Calculated properties

Compound, Symmetry, System, Theory, Result
cubic RhIrAl₂, No. 225, -, DFT-r2SCAN, magnetization M 0.00 μ_B/atom
Mo2N, I41/amd, (100) surface, DFT-r2SCAN, surface energy σ 2.02 J m⁻²